Calculated properties

- Co<sub>4</sub>PdMn (Cm, #8): MACE-MPA-0 (machine-learned potential) bulk modulus 144 GPa
- LiYbAu<sub>2</sub>P<sub>2</sub> (P-3m1, #164): PET-OMat-S (machine-learned potential) bulk modulus 58 GPa
- Rb2Sb2SSe3 (P1): MACE-MPA-0 (machine-learned potential) bulk modulus 12 GPa
- Hg<sub>3</sub>Zn<sub>2</sub>Te<sub>5</sub> (Cm, #8): PET-OMat-S (machine-learned potential) bulk modulus 36 GPa